Computed values

formula; space group; case; functional; hydrolysis energy (forming H2S) [eV per H₂O]
1T-tantalum disulfide; P-3m1; anion: S; optB86b-vdW; -0.91
trigonal Ta2BS2; P-3m1; anion: S; r2SCAN+rVV10; -1.20